DFT results

Within r2SCAN+rVV10, a t-Hf0.5Zr0.5O2 (101) slab in vacuum (P42/nmc, 8 cation layers) (4 O replaced (2 F for each) per 45 Å² surface cell per side, layer-by-layer Hf/Zr ordering, indices of the 3.6 × 3.6 × 5.2 Å bulk cell) (remark: not checked against measurements; the film left that phase as it relaxed, and what it became depends on the search) is found to have a change from the bulk in the spacing between cation layers 7 and 8 (counted from the face with the higher vacuum level) of 8.7 %.
Within r2SCAN+rVV10, a freestanding (111)-oriented HfO2 thin film 8 cation layers thick, cut from the ferroelectric orthorhombic Pca2_1 phase (polar c axis, F⁻ adsorption on the positive face and F-for-O substitution on the negative face, 1 of each per 45 Å² surface cell) (remark: not checked against measurements) is found to have a change from the bulk in the spacing between cation layers 7 and 8 (counted from the polarization's positive face) of -0.4 %.
a free-standing (101) film of 8 cation layers cut from polar orthorhombic (Pca21) ZrO2 (polar axis c, at +3% biaxial strain, bare) was studied in r2SCAN+rVV10 (remark: this method missed its lab check; it may have no barrier to the lower form; only metastable), where its change from the bulk in the spacing between cation layers 7 and 8 (counted from the polarization's positive face) equals -9.8 %.
Within r2SCAN+rVV10, a (0001)-cut slab of B4 (wurtzite, P63mc) GaN with 10 cationic layers and vacuum on both sides (2×2 slab, positive and negative faces covered with OH⁻ and H⁺, respectively, at 3 per 35 Å² each) (remark: not checked against measurements) is found to have a change from the bulk in the spacing between cation layers 7 and 8 (counted from the polarization's positive face) of -0.1 %, a change from the bulk in the spacing between cation layers 8 and 9 (counted from the polarization's positive face) of -0.1 % and a change from the bulk in the spacing between cation layers 9 and 10 (counted from the polarization's positive face) of 0.2 %.
Within r2SCAN+rVV10, a freestanding corundum-type Al2O3 (α phase, R-3c) nanosheet with (0001) faces and a thickness of 8 cation layers (planes indexed using lattice constants 4.8, 4.8, 13.0 Å, after adsorption of 2 HF on each face of the 20 Å² cell) (remark: not checked against measurements; sensitive to the arrangement of H) is found to have a change from the bulk in the spacing between cation layers 7 and 8 (counted from the face with the higher vacuum level) of -5.1 %.
a (110)-cut slab of B1-ZnO (Fm-3m) with 16 cationic layers and vacuum on both sides (before adsorption) was studied in r2SCAN+rVV10 (remark: this method missed its lab check), where its change from the bulk in the spacing between cation layers 7 and 8 (counted from the surface, mean of both faces) equals -0.2 % and its change from the bulk in the spacing between cation layers 8 and 9 (counted from the surface, mean of both faces) equals 0.2 %.
a β-Ga2O3(010) slab in vacuum (10 cation layers, bulk space group C2/m) (Miller indices refer to a 12.2 × 3.0 × 5.8 Å cell, 2 O per 69 Å² cell on each surface replaced by 2 F each) was studied in r2SCAN+rVV10 (remark: not checked against measurements), where its change from the bulk in the spacing between cation layers 7 and 8 (counted from the face with the higher vacuum level) equals -1.4 %, its change from the bulk in the spacing between cation layers 8 and 9 (counted from the face with the higher vacuum level) equals 4.5 % and its change from the bulk in the spacing between cation layers 9 and 10 (counted from the face with the higher vacuum level) equals -8.7 %.